First-principles data

[transition-state theory on r2SCAN+rVV10] amorphous SiO2 of ordinary density, built by bond switching, reaction Si-O + HBr → Si-Br + H-O of one molecule with one Si-O bond, at one 1.62 Å bond picked for a low transition state, with the attacked Si bonded to 4 O, and the leaving O to 2 Si at an angle of 122° to the bond (remark: not checked against measurements; the glass is a bond-switching model; rough, as the saddle's unstable mode wasn't resolved; the attacked bond doesn't fully break; no tunnelling or back reaction): log₁₀ A (pre-exponential factor A in s⁻¹, with zero-point correction, 25 °C) = 12.4, log₁₀ k (k in s⁻¹, from the reactant complex, 400 °C) = 8.9, log10 of the reaction rate per bond in s⁻¹ at 400 °C, in equilibrium with the gas at 1 bar = 0.1, log₁₀ A (pre-exponential factor A in s⁻¹, with zero-point correction, 400 °C) = 12.2, log₁₀ k (k in s⁻¹, from the reactant complex, 900 °C) = 10.2, log10 of the reaction rate per bond in s⁻¹ at 900 °C, in equilibrium with the gas at 1 bar = 2.2
[transition-state theory on r2SCAN+rVV10] amorphous hydrogenated silicon carbide (a-SiC:H) containing 42 at.% hydrogen (Si40C44H60 model), reaction Si-C + H2S → Si-SH + H-C of one molecule with one Si-C bond, attack at Si in 4-fold C coordination, breaking a typical 1.88 Å bond to C, which has 2 H and 2 Si nearest neighbors and bond angles of 107°, 108° and 111° with that bond (remark: not checked against measurements; the glass is a bond-switching model; no tunnelling or back reaction): log₁₀ A (pre-exponential factor A in s⁻¹, with zero-point correction, 25 °C) = 11.3, log₁₀ k (k in s⁻¹, from the reactant complex, 400 °C) = -10.5, log10 of the reaction rate per bond in s⁻¹ at 400 °C, in equilibrium with the gas at 1 bar = -16.4, log₁₀ A (pre-exponential factor A in s⁻¹, with zero-point correction, 400 °C) = 11.6, log₁₀ k (k in s⁻¹, from the reactant complex, 900 °C) = -1.0, log10 of the reaction rate per bond in s⁻¹ at 900 °C, in equilibrium with the gas at 1 bar = -7.1
[transition-state theory on r2SCAN+rVV10] Si-rich hydrogenated amorphous silicon nitride (a-SiN:H, 13 at.% H, Si52N56H16 supercell), reaction Si-Si + H2 → Si-H + H-Si of one molecule with one Si-Si bond, attack at Si bearing 2 N and 2 Si, leaving Si bearing 1 N and 3 Si at 109°, 112° and 126° to the reacting bond, one 2.6 Å bond chosen for low transition-state energy (remark: not checked against measurements; the glass is a bond-switching model; other bonds change too; no tunnelling or back reaction): log₁₀ A (pre-exponential factor A in s⁻¹, with zero-point correction, 900 °C) = 10.4
[transition-state theory on r2SCAN+rVV10] GeSe2 with an amorphous structure, reaction Ge-Se + NH3 → Ge-NH2 + H-Se of one molecule with one Ge-Se bond, single typical site: bond length 2.38 Å, Ge under attack with 4 Se neighbors, departing Se with 2 Ge neighbors and a bond angle of 80° (remark: not checked against measurements; a learned potential made the glass; a higher saddle may lie on the way; no tunnelling or back reaction): log₁₀ A (pre-exponential factor A in s⁻¹, with zero-point correction, 900 °C) = 11.4
[transition-state theory on r2SCAN+rVV10] FSG dielectric (SiOF) with [F] = 7 at.% (Si36F8O68), reaction Si-F + H2S → Si-SH + HF of one molecule with one Si-F bond, one representative site, reacting bond 1.58 Å, attacked Si coordinated by F (1.58 Å) and 3 O (1.60, 1.60, 1.62 Å), leaving F by 1 Si (remark: not checked against measurements; the glass is a bond-switching model; no tunnelling or back reaction): log₁₀ A (pre-exponential factor A in s⁻¹, with zero-point correction, 900 °C) = 11.5